Simulation summary

compound  space group  case  theory  remark  result
CaLiZrIn  #216  -  optB88-vdW  -  lowest optical phonon frequency at Γ (imaginary shown as negative) 122.8 1/cm
Ga2BAlN3P  #6  -  r²SCAN  -  lowest optical phonon frequency at Γ (imaginary shown as negative) 151.3 1/cm
Zr2VFe3  R-3m  at 16 GPa  r²SCAN  doubtful  lowest optical phonon frequency at Γ (imaginary shown as negative) 172.8 1/cm
CsZn4P2As  #123  -  HSE  -  lowest optical phonon frequency at Γ (imaginary shown as negative) 43.11 1/cm
Ca3CuAl3Ge2  #189  -  GGA-PBEsol  -  lowest optical phonon frequency at Γ (imaginary shown as negative) 116.5 1/cm; basal-plane resistivity due to electron-phonon scattering at 300 K 30.12 uOhm cm; phonon-limited resistivity along the c axis at 300 K 30.93 uOhm cm; λ 0.216; electron mean free path at 300 K 12.79 nm
ordered CdS0.5Te0.5  #156  -  r²SCAN  -  lowest optical phonon frequency at Γ (imaginary shown as negative) 33.07 1/cm; direction-averaged lattice contribution to the thermal conductivity at 300 K 4.760 W m-1 K-1; κ_lat ⊥ c at 300 K 5.011 W m-1 K-1; κ_ph ∥ c at 300 K 4.256 W m-1 K-1; Tr(κ_L)/3 at 300 K with zero isotopic mass variance 4.840 W m-1 K-1
MnIrCoSi  #216  pressure: 12 GPa  GGA-PBEsol  -  lowest optical phonon frequency at Γ (imaginary shown as negative) 219.5 1/cm
Pb3CdS4  C2/m  -  HSE  -  lowest optical phonon frequency at Γ (imaginary shown as negative) 46.17 1/cm
Zn4SeS2Te  Cm  +3.6% uniaxial strain along [100], other dimensions held  PET-OMat-S (machine-learned potential)  -  lowest optical phonon frequency at Γ (imaginary shown as negative) 49.79 1/cm
MoN2  #227  -  PET-OMAD-S (machine-learned potential)  -  lowest optical phonon frequency at Γ (imaginary shown as negative) 65.18 1/cm
Ta5Fe  #123  under biaxial strain of +2.4% in the (100) plane  HSE  -  lowest optical phonon frequency at Γ (imaginary shown as negative) 22.70 1/cm
Li7O2Cl3  I4/mmm  at 3 GPa  GGA-PBEsol  -  lowest optical phonon frequency at Γ (imaginary shown as negative) 109.9 1/cm; one-third of the trace of the high-frequency dielectric tensor 3.214; directionally averaged long-wavelength refractive index 1.793; n_e − n_o -0.004
F  #69  pressure: 3 GPa  HSE06+D3  -  lowest optical phonon frequency at Γ (imaginary shown as negative) -68.64 1/cm
Ga4AlBN6  #146  pressure: 6 GPa  GGA-PBEsol  -  lowest optical phonon frequency at Γ (imaginary shown as negative) 160.7 1/cm
BaIr2BAs  #107  -  PET-OMat-S (machine-learned potential)  -  lowest optical phonon frequency at Γ (imaginary shown as negative) 70.25 1/cm
InSbSSe2  #156  shear strain of +1.5% between the [11-20] and [1-100] directions  rVV10  -  lowest optical phonon frequency at Γ (imaginary shown as negative) 32.81 1/cm